Computed values

r2SCAN meta-GGA run on rhombohedral LiScS2 in R-3m, no. 166 finished: density = 2.69 g/cm³, energy above competing phases = -84 meV/atom, cohesive energy = 4.90 eV/atom